{"compound": "C11b MoSi2(110) / CsCl-type IrAl(110) junction", "system": "listed from the bottom up, matched at 8:11 surface cells, strained by up to 2%, each crystal's close-packed rows turned from the last one's by 13°", "method": "RPBE", "remark": "the same calculation in r2SCAN missed its lab check; an idealized interface", "work of adhesion Wad of the MoSi₂ (lower)/IrAl (upper) interface [J m⁻²]": 2.44}